Computed values

formula	case	method	remark	binding energy against dissociation into 2 free F atoms (positive = bound), with charge 0 conserved [eV]	energy released on binding 2 free F atoms, for EF = E_CBM of amorphous HfO2 [eV]
missing O atom with 2 F atoms added, near the boundary of amorphous HfO2 on amorphous SiO2	2.7 Å deep in a-HfO2, measured from interface 1	HISS	one site in one model; includes a wider rearrangement of the stack; not checked against measurements	12.43	12.43